First-principles data

At the optPBE-vdW level, a neutral N vacancy in HfZr₃CN₃ (space group Pm3̄m) (cell size N_atoms = 32) shows a density of states N(E) averaged over approximately E_F ± 0.4 eV of 0.323 states/eV per atom.
According to HSE06, Ag substituting for Pt (site 3 of 4) in Mg2RuPt9 (space group P4/mmm) (1 in 18) has a density of states N(E) averaged over approximately E_F ± 0.4 eV of 0.564 states/eV per atom.
At the PBEsol level, SnGeTe₃ (space group Ima2) shows a density of states N(E) averaged over approximately E_F ± 0.4 eV of 0.373 states/eV per atom.
At the r2SCAN level, NiCu6Zn (space group P4/mmm) shows a density of states N(E) averaged over approximately E_F ± 0.4 eV of 0.342 states/eV per atom.